r2SCAN+SOC gives the orthorhombic PdAg<sub>5</sub> (010) surface [Cmmm] (12.0 Å thick) a computed bandgap energy of 0.00 eV.
r2SCAN meta-GGA gives As-site Se in orthorhombic ordered ScAs<sub>0.25</sub>Sb<sub>0.75</sub> [Cmmm] (1/4 substitution) a density of states N(E) averaged over approximately E<sub>F</sub> ± 0.4 eV of 0.190 states/eV per atom.
GW (G₀W₀@r2SCAN) predicts that monoclinic BaAs<sub>3</sub> [P2<sub>1</sub>/c] has a computed min. direct gap of 1.868 eV.
r2SCAN meta-GGA gives orthorhombic YPt<sub>4</sub>Ge [Pmma] a density of states N(E) averaged over approximately E<sub>F</sub> ± 0.4 eV of 0.334 states/eV per atom.
r2SCAN meta-GGA gives the rhombohedral Sr<sub>3</sub>Ni<sub>3</sub>Ga<sub>4</sub> (11-20) surface [R3m] (5.1 Å thick) a density of states N(E) averaged over approximately E<sub>F</sub> ± 0.2 eV of 0.879 states/eV per atom.
r2SCAN meta-GGA gives MgLa2Y [I-4m2] an a of 5.032 Å and a lattice parameter c of 10.28 Å.
r2SCAN meta-GGA predicts that monoclinic Mg<sub>2</sub>Zn<sub>3</sub>S<sub>4</sub>O [C2] has a mean atomic volume of 18.5 Å³ per atom.
DFT (PBEsol) gives the cubic Ra<sub>2</sub>SrPtO<sub>6</sub> (110) surface [Fm-3m] (9.1 Å thick) a surface energy σ of 0.96 J m-2.
HSEsol+SOC predicts that monoclinic Ru<sub>4</sub>Al<sub>23</sub>Pb [Cm] has a density of states N(E) averaged over approximately E<sub>F</sub> ± 0.4 eV of 0.236 states/eV per atom.
WC predicts that the orthorhombic ordered Hg<sub>0.5</sub>Zn<sub>0.5</sub>S<sub>0.5</sub>Se<sub>0.5</sub> (110) surface [P222<sub>1</sub>] (16.3 Å thick) has an electron affinity of 4.73 eV.
rev-vdW-DF2 predicts that an ultrathin sheet of orthorhombic VOCl [Pmmn] (1 layer thick) has a magnetization M of 0.67 μB/atom.
HSE12s+SOC predicts that orthorhombic Rb<sub>2</sub>CuTaS<sub>4</sub> [Fddd] has a computed min. direct gap of 3.623 eV.
rMS-RPBEl predicts that a (110) film of ScAuZnAl (about 9 Å thick) has a WF of 4.03 eV.
r2SCAN+SOC gives Ti-site Ta in Ti<sub>2</sub>GaC MAX phase [P6<sub>3</sub>/mmc] (1/16 substitution) a ΔE<sub>sub</sub> of 0.24 eV.
SCAN predicts that C-site P (site 2 of 4) in trigonal ordered Si<sub>1.5</sub>Sn<sub>0.5</sub>C [P3m1] (1/12 substitution) has a density of states N(E) averaged over approximately E<sub>F</sub> ± 0.4 eV of 0.091 states/eV per atom.
r2SCAN+D3(BJ) gives the monoclinic YNb<sub>2</sub>O<sub>6</sub> (010) surface [C2/m] (7.6 Å thick) a density of states N(E) averaged over approximately E<sub>F</sub> ± 0.2 eV of 0.204 states/eV per atom.